Calculated properties

orthorhombic titanium orthosilicate (TiSiO<sub>4</sub>) (Cmmm)
functional: revPBE
lowest optical phonon at the zone centre (negative if imaginary): -30.98 cm⁻¹

orthorhombic titanium monosilicide (TiSi) (Cmmm), +0.5% uniaxial strain along [001]
functional: DFT (PBE)
lowest optical phonon at the zone centre (negative if imaginary): 123.0 cm⁻¹